r2SCAN with HSE06 band edges run on In7GeIrO8 (F-43m), Ir vacancy, in the growth that favours it most finished: formation energy with Fermi level in mid gap = 1.44 eV
r2SCAN with HSE06 band edges run on cubic In₃(PO₄)₂ (I4̄3d, no. 220), V_O, Wyckoff 48e, fractional coordinates (0.04, 0.38, 0.13), defect formation energy minimized over allowed chemical potentials (remark: further charges may be stable; From another starting structure this defect rearranged the whole cell, so a lower form exists, its energies are upper limits, and its levels may be wrong) finished: formation energy with Fermi level in mid gap = 1.11 eV
r2SCAN with HSE06 band edges run on Sr2ZnSi2O7 (P-421m), N on O's site, site 2c at 0 0.5 0.84, in the growth that favours it most (remark: further charges may be stable) finished: formation energy with Fermi level in mid gap = 1.97 eV
r2SCAN with HSE06 band edges run on Li2Ti6O13 (C2/m), O vacancy, site 4i at 0.16 0 0.9, in the growth that favours it most (remark: further charges may be stable) finished: formation energy with Fermi level in mid gap = -0.89 eV